* cubic cadmium sulfide (space group F4̄3m), [110]–[001] shear strain: +1.5%: LDA effective mass of electrons 0.10 m_0; vs lab value: unstrained CdS (P63mc): electron mass 0.2 m_e (300 K)